{"compound": "indium gallium zinc oxide", "space_group": "P2/m, monoclinic", "system": "vacancy on the O sublattice, Ga and Zn ordered in rows, charge +1, spin 1/2, on the O site with 3 In and 1 Zn at a mean 2.12 Å, about Cs symmetry, nucleus: O with 2 Ga at 1.90 Å and 1 Zn at 1.94 Å, 3.21 Å from the atom with the most spin", "method": "PBEsol on HSE06 geometries", "remark": "this charge is never the stable one", "isotropic ¹⁷O hyperfine constant A_iso [MHz]": -26.1, "uniaxial hyperfine constant b of the oxygen-17 nucleus (A∥ = a + 2b) [MHz]": -2.62, "eQV_zz/h at the ¹⁷O nucleus [MHz]": 5.44, "Voronoi spin population of the atom [electrons]": 0.023}